| Crystal | Functional | Remark | Energy change for attachment to the step from the lower terrace, relative to the terrace site [eV] |
|---|---|---|---|
| single Mg atom adsorbed at the B step edge (triangular microfacet) of Pt(111) | RPBE | - | -0.613 |
| single Hf adatom at an A step (with a square microfacet) of Al(111) | RPBE | the adatom is metastable, as it's lower once it enters or rearranges the surface | -1.152 |